When the Mn_Si substitutional defect at the Σ11 (113) symmetric [1-10]-tilt grain boundary in fluorite CoSi2 (solute on the most highly compressed Si site, 0.94 nm² of boundary per solute atom) is calculated with r2SCAN (remark: not checked against measurements), the E_seg vs. substitutional solute in bulk CoSi2 (E_seg < 0: segregation favored) is -0.40 eV.